Calculated properties

crystal, case, theory, remark, result
Si2H6* → 2 SiH3* on the Si-terminated HfSi(210) surface (b < c < a), -, harmonic transition-state theory on rev-vdW-DF2, this method missed its lab check on barriers, "log10(k_rev/s⁻¹) at 300 °C, per site at unit coverages 7.2; log10 of the reaction probability per incident gas molecule at 300 °C 0.0"
reaction Rh(acac)(cod)* + O* → Rh(cyclo[CH2CH2CHCHCH2CHCHCH])(acac)* + OH* on Rh(211), "acac: acetylacetonate, cod: 1,5-cyclooctadiene", harmonic transition-state theory on rev-vdW-DF2, "this method missed its lab check on barriers; an adsorbate's ring lies on the surface, and has nearly left its metal; the barrier may be far too high, as the path may not begin at the reactant's lowest pose", "log10(k_rev/s⁻¹) at 300 °C, per site at unit coverages -8.3"
surface reaction SiH3Cl* → SiH2Cl* + H* on the silicon-terminated (111) face of C54-phase TiSi2 at an initial N(CH3)2 coverage of 3.7 per nm², slab cell with a surface area of 1.36 nm², harmonic transition-state theory on r²SCAN+rVV10//rev-vdW-DF2, "the same calculation in rev-vdW-DF2 missed its lab check on clean surfaces' barriers; the layer rearranges into a higher form than its reference, and a lower one may exist; no saddle, as the path falls straight to the products", "log10(k_rev/s⁻¹) at 300 °C, per site at unit coverages 10.0"
the reaction SiH3Cl* → SiH3* + Cl* on Co/Si-terminated CoSi(100) precovered with 4.3 PF3 per nm², 1.17 nm² cell, harmonic transition-state theory on optB88-vdW//rev-vdW-DF2, the same calculation in rev-vdW-DF2 missed its lab check on clean surfaces' barriers, "log10(k_rev/s⁻¹) at 300 °C, per site at unit coverages 5.1; log10 of the reactive uptake coefficient at 300 °C, excluding site blocking by the layer -2.0"